Relaxed structures from a DFT study of interstitial H near the interface of amorphous SiO2 on β-Ga2O3(-201)

They can include metastable forms and reference structures, such as a clean host or a free molecule. Learned potentials proposed many of the starting structures, and made any amorphous part.

A periodic cell (Ga60HO156Si33, net moment 1 μB), relaxed in r2SCAN:
250
Lattice="10.5862 0 0 0.3246 10.5813 0 0 0 27.0751" pbc="T T T"
H 1.787 2.559 0.112
Ga 9.961 2.905 0.286
Ga 4.099 6.86 0.303
Ga 8.014 0.596 0.382
Ga 1.718 4.863 0.654
O 3.493 5.176 0.798
O 1.42 2.998 0.911
O 5.82 7.188 0.91
O 8.048 9.395 0.904
O 9.756 1.055 0.961
O 8.98 6.586 1.062
O 2.126 0.353 1.21
Ga 6.376 8.852 1.344
O 10.779 8.89 1.295
O 6.928 1.657 1.399
O 3.034 8.013 1.399
O 4.084 2.39 1.47
O 6.292 4.486 1.458
O 5.134 10.128 1.533
O 9.12 3.869 1.61
O 0.848 5.983 1.765
Ga 4.546 4.105 2.201
Ga 0.1 0.108 2.329
Ga 5.32 1.232 2.341
Ga 7.463 3.247 2.291
Ga 6.575 6.114 2.34
Ga 9.03 8.459 2.285
Ga 2.478 2.084 2.45
Ga 3.529 9.622 2.435
Ga 9.69 5.466 2.537
Ga 1.471 7.582 2.46
O 7.194 8.004 2.99
O 0.807 1.571 3.304
O 2.912 3.73 3.319
O 1.712 9.353 3.346
O 9.518 10.025 3.336
O 5.055 5.687 3.374
O 10.039 7.295 3.433
O 3.499 0.762 3.485
O 5.756 2.888 3.451
O 7.945 5.326 3.455
O 6.362 0.11 3.644
O 8.518 2.279 3.668
O 4.543 8.552 3.689
O 10.702 4.407 3.765
O 2.319 6.578 3.824
Ga 8.026 0.606 4.194
Ga 10.214 2.708 4.19
Ga 1.826 4.86 4.24
Ga 4.052 6.887 4.281
Ga 6.202 9.054 4.277
Ga 1.543 9.429 5.245
Ga 3.426 0.935 5.335
Ga 5.599 3.085 5.266
Ga 7.774 5.234 5.3
Ga 9.931 7.333 5.298
O 5.107 1.414 5.89
O 7.283 3.56 5.871
O 9.457 5.663 5.91
O 1.023 7.782 5.876
O 3.221 9.839 5.863
O 0.054 0.051 6.016
O 6.577 6.427 6.021
O 8.72 8.521 6.006
O 7.887 0.723 6.068
O 2.263 2.151 6.08
O 10.092 2.818 6.073
O 4.434 4.263 6.069
O 1.683 4.925 6.106
O 3.854 7.037 6.121
O 6.017 9.174 6.098
Ga 9.392 10.047 7.047
Ga 6.103 0.368 7.142
Ga 0.7 1.571 7.085
Ga 8.304 2.466 7.079
Ga 2.898 3.675 7.12
Ga 10.509 4.55 7.109
Ga 5.055 5.793 7.105
Ga 2.084 6.673 7.094
Ga 7.2 7.929 7.113
Ga 4.239 8.804 7.135
O 9.504 1.225 8.091
O 3.281 5.415 8.123
O 0.541 6.082 8.138
O 5.453 7.553 8.104
O 2.687 8.203 8.124
O 7.618 9.683 8.094
O 4.859 10.362 8.128
O 6.786 1.883 8.189
O 1.106 3.318 8.158
O 8.956 3.951 8.177
O 1.705 0.496 8.324
O 6.1 4.725 8.32
O 8.248 6.822 8.301
O 10.412 8.96 8.258
O 3.923 2.619 8.379
Ga 9.942 7.283 8.832
Ga 7.779 5.151 8.912
Ga 1.516 9.4 8.863
Ga 3.38 0.952 8.981
Ga 5.6 3.07 8.975
Ga 9.346 1.35 9.931
Ga 0.955 3.429 10.035
Ga 3.129 5.531 9.976
Ga 5.271 7.678 9.966
Ga 7.427 9.83 9.96
O 6.993 8.101 10.417
O 9.151 10.258 10.417
O 4.823 5.973 10.475
O 0.413 1.777 10.587
O 2.633 3.884 10.616
O 9.822 7.314 10.687
O 4.186 8.928 10.685
O 1.32 9.434 10.698
O 5.974 0.377 10.825
O 3.15 1.152 10.794
O 5.609 3.244 10.832
O 7.661 5.203 10.787
O 2.028 6.779 10.758
O 10.359 4.58 10.928
O 8.315 2.296 11.266
Ga 7.984 7.043 11.609
Ga 10.224 9.178 11.608
Ga 0.499 6.184 11.688
Ga 2.695 8.375 11.743
Ga 5.74 4.929 11.806
Ga 1.491 0.702 11.906
Ga 6.422 1.849 11.985
Ga 3.548 2.805 12.013
Ga 8.774 4.14 11.986
Ga 4.667 10.457 11.96
O 8.657 8.651 12.473
O 6.375 6.478 12.632
O 10.387 0.169 12.652
O 2.942 10.007 12.696
O 4.761 1.593 12.797
O 4.202 4.424 12.844
O 0.703 7.859 12.826
Ga 9.127 1.41 12.925
O 1.933 2.308 12.932
O 8.974 5.95 12.948
O 1.423 5.16 13.012
O 3.655 7.289 12.999
O 6.977 3.689 13.167
O 5.703 9.38 13.188
O 7.483 0.75 13.348
O 9.687 3.106 13.351
Ga 7.482 9.517 13.544
Ga 3.098 5.691 13.593
Ga 0.847 3.54 13.734
Ga 5.387 7.64 13.713
Si 8.412 6.576 14.423
Si 0.561 7.881 14.459
O 7.385 7.852 14.534
Si 6.985 3.866 14.824
O 0.876 9.379 14.937
O 9.78 7.223 15.046
O 1.668 6.859 15.059
O 7.792 5.253 15.164
O 0.74 4.187 15.449
O 4.83 7.228 15.395
O 7.655 2.548 15.513
O 5.494 3.963 15.494
O 9.248 0.38 15.603
O 3.143 5.151 15.647
Si 1.506 5.493 15.948
Si 0.48 10.436 16.085
O 1.132 1.145 16.287
Si 8.096 1.259 16.375
O 3.223 2.784 16.42
Si 4.175 4.084 16.398
Si 4.853 8.028 16.753
O 3.908 9.374 16.824
O 6.847 0.347 16.875
O 6.378 8.474 17.148
Si 2.102 2.004 17.29
O 0.954 5.934 17.375
O 0.504 9.546 17.425
O 8.897 1.711 17.696
O 4.481 4.563 17.922
O 4.237 7.136 17.98
Si 6.748 9.794 17.995
O 3.001 1.05 18.211
O 8.062 4.13 18.171
O 1.278 2.949 18.326
Si 3.806 10.109 18.278
O 9.13 6.413 18.684
Si 4.859 5.901 18.797
O 6.461 6.125 18.808
Si 10.752 6.266 18.751
O 5.358 10.139 18.817
Si 8.423 2.712 18.851
Si 0.996 9.2 18.927
O 7.996 9.54 19.01
Si 7.886 5.455 19.091
O 2.587 9.424 19.127
O 0.735 7.656 19.294
O 7.057 2.168 19.546
Si 0.594 3.442 19.723
O 0.522 5.055 19.743
O 9.686 2.828 19.847
O 10.564 10.1 19.828
O 4.285 5.884 20.31
Si 9.016 9.796 20.256
O 7.898 4.968 20.635
Si 6.948 1.532 21.045
O 8.133 0.454 21.111
O 1.362 3.045 21.065
O 5.514 0.827 21.284
O 9.108 8.549 21.29
O 3.335 10.232 21.703
Si 4.385 5.578 21.915
Si 7.297 4.339 22.01
Si 4.138 0.791 22.132
O 3.546 2.274 22.075
O 7.314 2.72 22.071
O 5.733 4.718 22.144
Si 2.348 3.313 22.311
O 3.033 4.772 22.32
O 0.888 8.775 22.531
Si 9.824 8.637 22.752
Si 2.187 9.736 22.805
O 4.491 6.867 22.895
O 8.267 4.888 23.172
O 1.26 0.559 23.298
O 9.32 7.313 23.54
O 9.268 9.966 23.51
O 4.51 0.538 23.686
O 1.531 3.067 23.718
O 3.084 9.148 24.012
Si 8.257 6.207 24.11
O 6.715 6.618 24.192
Si 5.219 7.186 24.344
Si 0.957 1.697 24.373
O 9.957 1.582 24.64
O 5.567 8.769 24.566
Si 4.422 9.876 24.613
Si 8.998 0.261 24.87
O 7.687 0.744 25.649
O 8.667 5.84 25.613
O 4.292 6.723 25.57
O 1.722 1.409 25.819
O 9.966 9.796 25.939
O 4.124 10.422 26.111
O 10.765 7.324 26.268
O 1.83 9.355 26.335
Si 2.312 0.119 26.672
O 0.175 4.811 26.661
Si 9.763 6.131 26.74
Si 0.371 8.839 26.72

A periodic cell (Ga60HO156Si33, charge -1), relaxed in r2SCAN:
250
Lattice="10.5862 0 0 0.3246 10.5813 0 0 0 27.0751" pbc="T T T"
Ga 4.202 6.799 0.344
Ga 8.032 0.604 0.387
Ga 1.918 4.85 0.371
Ga 10.273 2.971 0.636
O 9.808 1.146 0.821
O 8.09 9.404 0.917
O 1.468 3.147 1.016
O 5.907 7.181 0.959
O 3.635 5.231 1.088
O 8.871 6.498 1.144
O 2.035 0.321 1.194
O 10.758 8.856 1.264
O 6.975 1.63 1.446
O 3.094 8.009 1.373
Ga 6.421 8.856 1.371
O 4.157 2.406 1.477
O 6.396 4.461 1.516
O 5.16 10.117 1.529
O 0.876 5.912 1.585
O 9.182 3.769 1.84
Ga 0.189 0.094 2.246
Ga 2.476 2.181 2.329
Ga 4.628 4.112 2.265
Ga 9.078 8.45 2.299
Ga 5.321 1.217 2.35
Ga 7.487 3.201 2.377
Ga 6.704 6.1 2.355
Ga 1.539 7.468 2.362
Ga 3.541 9.608 2.421
Ga 9.793 5.445 2.549
O 7.261 8.029 3.029
O 0.808 1.575 3.257
O 1.738 9.301 3.308
O 9.576 10.056 3.272
O 3.492 0.754 3.43
O 10.124 7.273 3.416
O 5.81 2.86 3.487
O 3.054 3.628 3.478
O 8.04 5.364 3.523
O 5.217 5.671 3.488
O 6.38 0.102 3.667
O 4.566 8.543 3.69
O 8.519 2.258 3.775
O 0.192 4.426 3.833
O 2.375 6.523 3.78
Ga 8.063 0.562 4.194
Ga 10.24 2.715 4.164
Ga 1.925 4.804 4.246
Ga 4.103 6.861 4.257
Ga 6.221 9.042 4.28
Ga 1.574 9.403 5.193
Ga 3.43 0.946 5.268
Ga 5.615 3.08 5.285
Ga 7.798 5.229 5.328
Ga 9.975 7.295 5.277
O 3.236 9.85 5.849
O 5.104 1.407 5.896
O 7.292 3.563 5.921
O 1.058 7.766 5.87
O 0.085 0.017 6.008
O 9.48 5.66 5.965
O 8.761 8.491 6.002
O 7.905 0.688 6.079
O 2.287 2.136 6.094
O 10.121 2.805 6.076
O 4.467 4.253 6.113
O 1.726 4.918 6.123
O 6.613 6.415 6.076
O 3.879 7.032 6.112
O 6.04 9.162 6.105
Ga 9.424 10.021 7.032
Ga 6.119 0.354 7.127
Ga 0.725 1.546 7.061
Ga 8.336 2.447 7.069
Ga 2.922 3.663 7.126
Ga 10.546 4.532 7.108
Ga 5.077 5.794 7.118
Ga 2.115 6.662 7.084
Ga 7.229 7.92 7.122
Ga 4.254 8.802 7.11
O 9.529 1.203 8.083
O 3.308 5.417 8.138
O 5.464 7.553 8.113
O 2.711 8.198 8.124
O 7.637 9.663 8.097
O 4.881 10.347 8.137
O 6.809 1.863 8.197
O 1.132 3.308 8.166
O 8.988 3.925 8.204
O 0.579 6.067 8.16
O 1.715 0.492 8.337
O 8.264 6.819 8.338
O 10.427 8.95 8.273
O 3.939 2.615 8.402
O 6.115 4.724 8.356
Ga 9.97 7.265 8.83
Ga 7.806 5.135 8.911
Ga 1.536 9.39 8.856
Ga 3.397 0.941 8.972
Ga 5.625 3.057 8.972
Ga 9.353 1.353 9.913
Ga 7.431 9.832 9.95
Ga 0.962 3.43 10.029
Ga 3.139 5.533 9.978
Ga 5.275 7.683 9.961
O 6.99 8.112 10.442
O 9.149 10.27 10.431
O 4.824 5.986 10.501
O 0.409 1.785 10.599
O 2.634 3.892 10.632
O 9.834 7.315 10.693
O 4.192 8.928 10.698
O 1.329 9.434 10.699
O 5.98 0.374 10.831
O 3.154 1.149 10.794
O 5.613 3.241 10.838
O 7.67 5.203 10.795
O 2.042 6.779 10.776
O 10.371 4.582 10.94
O 8.319 2.301 11.262
Ga 7.992 7.042 11.606
Ga 10.229 9.178 11.602
Ga 0.508 6.187 11.692
Ga 5.75 4.929 11.807
Ga 2.701 8.377 11.751
Ga 1.496 0.701 11.898
Ga 6.422 1.85 11.984
Ga 3.554 2.803 12.006
Ga 8.783 4.143 11.984
Ga 4.669 10.457 11.958
O 8.67 8.646 12.485
O 10.393 0.166 12.655
O 6.385 6.474 12.652
O 2.944 10.009 12.703
O 4.763 1.591 12.801
O 0.706 7.86 12.835
Ga 9.132 1.411 12.895
O 1.939 2.308 12.934
O 4.21 4.42 12.852
O 1.424 5.167 13.029
O 8.976 5.949 12.956
O 3.656 7.294 13.02
O 6.97 3.69 13.174
O 5.702 9.384 13.198
O 7.49 0.755 13.345
O 9.687 3.104 13.352
Ga 7.485 9.521 13.534
Ga 3.105 5.687 13.588
Ga 0.848 3.538 13.731
Ga 5.393 7.642 13.724
Si 8.401 6.58 14.421
Si 0.549 7.886 14.464
O 7.38 7.861 14.542
Si 6.968 3.875 14.826
O 0.85 9.388 14.941
O 1.656 6.875 15.08
O 9.769 7.224 15.051
O 7.778 5.26 15.169
O 0.734 4.188 15.448
O 4.827 7.237 15.409
O 7.635 2.558 15.519
O 5.479 3.972 15.505
O 9.219 0.382 15.628
O 3.129 5.16 15.661
Si 1.488 5.5 15.951
Si 0.457 10.446 16.087
O 1.106 1.16 16.275
Si 8.066 1.27 16.383
O 3.208 2.793 16.438
Si 4.16 4.095 16.411
Si 4.832 8.036 16.766
O 3.883 9.379 16.837
O 6.808 0.365 16.878
O 6.352 8.489 17.171
Si 2.069 2.016 17.289
O 0.913 5.931 17.375
O 0.497 9.562 17.43
O 8.85 1.73 17.711
O 4.469 4.574 17.935
O 4.211 7.143 17.991
Si 6.715 9.819 18.005
O 2.95 1.052 18.216
O 7.997 4.145 18.208
O 1.233 2.957 18.316
Si 3.773 10.117 18.289
O 9.096 6.412 18.708
Si 4.827 5.912 18.821
Si 10.719 6.269 18.755
O 5.326 10.165 18.826
Si 8.371 2.724 18.871
O 6.427 6.15 18.854
Si 0.971 9.208 18.935
O 7.967 9.576 19.015
Si 7.847 5.469 19.137
O 2.563 9.422 19.142
O 0.704 7.663 19.288
O 7.012 2.172 19.573
Si 0.557 3.446 19.721
O 0.498 5.06 19.745
O 10.538 10.114 19.826
O 9.644 2.846 19.852
O 4.234 5.888 20.323
Si 8.989 9.818 20.263
O 7.862 4.989 20.683
O 1.328 3.033 21.05
O 8.121 0.477 21.122
Si 6.92 1.542 21.079
O 5.501 0.815 21.335
O 9.074 8.554 21.27
O 3.321 10.242 21.702
Si 4.318 5.585 21.936
O 3.517 2.289 22.041
O 7.27 2.739 22.096
Si 7.247 4.359 22.059
Si 4.104 0.808 22.155
O 5.677 4.735 22.166
Si 2.298 3.301 22.31
O 2.969 4.767 22.315
O 0.87 8.764 22.469
Si 9.815 8.623 22.725
Si 2.132 9.765 22.772
O 4.374 6.876 22.912
O 1.13 0.581 23.177
O 8.211 4.881 23.239
O 9.37 7.271 23.491
O 9.241 9.938 23.492
O 4.415 0.597 23.726
O 1.471 3.038 23.697
O 6.709 6.798 23.894
O 2.988 9.214 24.02
Si 8.206 6.278 24.075
Si 0.88 1.664 24.337
Si 5.209 7.228 24.303
O 5.479 8.821 24.533
Si 4.333 9.916 24.639
O 9.884 1.563 24.657
Si 8.972 0.206 24.877
O 8.39 6.071 25.644
O 4.466 6.676 25.605
O 7.665 0.688 25.663
O 1.617 1.29 25.739
O 9.944 9.697 25.896
H 2.109 5.228 25.975
O 4.038 10.402 26.148
O 10.628 7.168 26.319
O 1.778 9.243 26.345
O 10.197 4.521 26.64
Si 2.194 0.069 26.652
Si 0.313 8.698 26.69
Si 9.545 6.002 26.769

A periodic cell (Ga60HO156Si33, charge -1), relaxed in r2SCAN:
250
Lattice="10.5862 0 0 0.3246 10.5813 0 0 0 27.0751" pbc="T T T"
Ga 4.169 6.853 0.336
Ga 8.108 0.614 0.374
Ga 10.389 2.839 0.358
Ga 1.836 4.815 0.694
O 3.605 5.185 0.894
O 5.909 7.194 0.893
O 8.135 9.402 0.869
O 9.833 1.105 0.965
O 1.475 3.082 1.13
O 9.083 6.614 1.054
O 10.799 8.988 1.24
O 2.209 0.292 1.343
Ga 6.463 8.864 1.311
O 7.028 1.646 1.423
O 9.234 3.853 1.427
O 6.396 4.487 1.446
O 3.121 8.023 1.417
O 4.192 2.388 1.479
O 5.229 10.128 1.566
O 0.961 6.006 1.781
Ga 7.606 3.256 2.209
Ga 4.654 4.091 2.224
Ga 9.131 8.459 2.249
Ga 0.193 0.108 2.317
Ga 6.684 6.118 2.312
Ga 5.404 1.243 2.363
Ga 2.535 2.119 2.393
Ga 9.813 5.431 2.455
Ga 1.577 7.574 2.482
Ga 3.614 9.632 2.472
O 7.284 8.012 2.973
O 9.589 10.044 3.319
O 0.895 1.516 3.373
O 3.065 3.686 3.422
O 8.072 5.301 3.403
O 5.197 5.687 3.4
O 10.128 7.31 3.42
O 1.774 9.309 3.371
O 3.592 0.773 3.496
O 5.859 2.896 3.452
O 8.611 2.319 3.646
O 6.439 0.129 3.672
O 4.623 8.55 3.716
O 0.195 4.402 3.753
O 2.422 6.56 3.85
Ga 8.112 0.64 4.161
Ga 10.317 2.696 4.183
Ga 1.918 4.836 4.22
Ga 4.156 6.87 4.281
Ga 6.294 9.057 4.258
Ga 5.66 3.088 5.25
Ga 7.853 5.219 5.247
Ga 1.608 9.42 5.247
Ga 3.485 0.947 5.32
Ga 10.002 7.326 5.268
O 5.161 1.429 5.912
O 7.345 3.567 5.872
O 9.518 5.664 5.906
O 1.082 7.777 5.894
O 3.279 9.851 5.878
O 0.122 0.036 6.037
O 6.66 6.41 6.01
O 8.794 8.51 6.008
O 7.96 0.731 6.054
O 2.326 2.142 6.106
O 10.158 2.814 6.072
O 4.506 4.258 6.087
O 1.742 4.915 6.103
O 3.929 7.032 6.127
O 6.091 9.169 6.09
Ga 9.454 10.042 7.033
Ga 6.167 0.364 7.124
Ga 0.761 1.563 7.087
Ga 8.367 2.465 7.063
Ga 2.96 3.672 7.114
Ga 10.572 4.546 7.093
Ga 5.129 5.788 7.095
Ga 2.147 6.662 7.082
Ga 7.269 7.919 7.092
Ga 4.304 8.799 7.12
O 9.558 1.219 8.09
O 3.334 5.408 8.122
O 0.601 6.073 8.143
O 5.52 7.545 8.098
O 2.752 8.194 8.128
O 7.679 9.683 8.088
O 4.928 10.351 8.135
O 6.851 1.878 8.195
O 1.157 3.312 8.162
O 9.018 3.945 8.178
O 1.756 0.492 8.344
O 6.152 4.725 8.333
O 8.298 6.823 8.311
O 10.46 8.962 8.275
O 3.974 2.618 8.396
Ga 9.998 7.276 8.821
Ga 7.838 5.144 8.9
Ga 1.573 9.388 8.858
Ga 3.44 0.942 8.975
Ga 5.657 3.062 8.968
Ga 9.377 1.342 9.918
Ga 7.457 9.831 9.945
Ga 0.989 3.417 10.027
Ga 3.163 5.522 9.966
Ga 5.309 7.672 9.95
O 7.023 8.106 10.43
O 9.175 10.259 10.437
O 4.851 5.975 10.48
O 0.437 1.772 10.599
O 2.661 3.882 10.624
O 9.856 7.305 10.685
O 4.223 8.919 10.684
O 1.354 9.422 10.701
O 6.003 0.372 10.825
O 3.184 1.142 10.793
O 5.636 3.24 10.834
O 7.694 5.197 10.781
O 2.062 6.77 10.755
O 10.391 4.569 10.926
O 8.342 2.291 11.257
Ga 8.015 7.029 11.601
Ga 10.254 9.163 11.607
Ga 0.534 6.172 11.675
Ga 2.732 8.366 11.735
Ga 5.758 4.923 11.806
Ga 1.521 0.688 11.899
Ga 6.446 1.847 11.986
Ga 3.574 2.798 12.01
Ga 8.803 4.13 11.975
Ga 4.697 10.451 11.955
O 8.693 8.627 12.49
O 6.401 6.464 12.641
O 10.419 0.151 12.662
O 2.973 9.995 12.696
O 4.786 1.585 12.8
O 0.718 7.836 12.83
Ga 9.152 1.394 12.898
O 1.961 2.296 12.929
O 4.221 4.42 12.854
O 8.982 5.925 12.948
O 1.444 5.146 13.008
O 3.677 7.277 12.993
O 6.985 3.66 13.171
O 5.726 9.37 13.193
O 7.509 0.736 13.334
O 9.704 3.089 13.344
Ga 7.508 9.501 13.538
Ga 3.109 5.687 13.601
Ga 0.865 3.523 13.721
Ga 5.407 7.63 13.72
Si 8.407 6.544 14.418
Si 0.554 7.84 14.458
O 7.391 7.831 14.543
Si 6.98 3.838 14.825
O 9.781 7.172 15.048
O 0.838 9.33 14.966
O 1.677 6.83 15.054
O 7.791 5.223 15.165
O 0.741 4.168 15.435
O 4.791 7.222 15.386
O 7.633 2.519 15.529
O 5.491 3.956 15.494
O 9.189 0.324 15.616
O 3.132 5.127 15.688
Si 1.49 5.474 15.959
Si 0.438 10.417 16.078
O 1.095 1.134 16.157
O 3.242 2.717 16.349
Si 8.058 1.224 16.393
Si 4.166 4.039 16.395
Si 4.774 7.987 16.766
O 6.795 0.331 16.899
O 3.79 9.301 16.875
Si 2.057 1.981 17.173
O 6.288 8.465 17.154
O 0.879 5.946 17.355
O 0.496 9.62 17.472
O 8.878 1.666 17.705
O 4.457 4.481 17.935
O 4.191 7.051 17.973
Si 6.666 9.777 18.006
O 1.195 2.978 18.123
O 2.874 1.017 18.155
O 8.052 4.065 18.245
Si 3.704 10.089 18.304
O 9.076 6.365 18.748
Si 4.824 5.83 18.804
O 6.425 6.058 18.812
Si 10.702 6.251 18.756
O 5.271 10.144 18.813
Si 8.426 2.638 18.897
Si 0.91 9.223 18.987
O 7.902 9.47 19.018
Si 7.841 5.392 19.155
O 2.507 9.444 19.219
O 0.666 7.657 19.285
O 7.056 2.066 19.561
Si 0.627 3.4 19.591
O 0.51 5.012 19.703
O 9.736 2.759 19.844
O 10.414 10.077 19.869
O 4.248 5.836 20.311
Si 8.874 9.715 20.309
O 1.64 2.952 20.739
O 7.804 4.908 20.701
Si 6.756 1.468 21.056
O 7.832 0.275 21.192
O 5.21 0.998 21.239
O 9.046 8.456 21.309
Si 4.283 5.525 21.925
O 2.965 10.54 21.889
O 7.189 2.632 22.071
Si 7.176 4.245 22.059
Si 2.154 3.364 22.226
O 5.603 4.613 22.16
Si 3.941 0.917 22.274
O 2.845 4.834 22.256
O 3.402 2.403 22.519
Si 9.615 8.547 22.841
O 0.616 9.078 22.794
O 4.464 6.785 22.921
Si 1.965 9.978 23.112
O 0.902 3.172 23.241
O 8.147 4.717 23.249
O 9.328 7.076 23.454
O 4.54 0.436 23.687
O 8.684 9.574 23.677
O 9.415 1.336 23.784
O 1.276 0.722 23.962
O 3.017 9.143 24.016
Si 8.242 6.065 24.146
Si 0.264 1.994 24.2
O 6.711 6.531 24.238
Si 5.209 7.099 24.362
O 5.527 8.681 24.527
Si 4.393 9.796 24.623
Si 8.714 0.188 24.716
O 8.725 5.767 25.641
O 4.293 6.652 25.601
O 7.595 0.78 25.696
O 0.095 2.475 25.688
O 10.028 10.028 25.806
H 2.134 1.487 26.244
O 10.655 7.51 26.172
O 4.198 10.291 26.152
O 1.831 9.508 26.363
O 0.35 4.961 26.649
Si 0.348 9.01 26.649
Si 9.861 6.187 26.704
Si 2.442 0.18 26.779
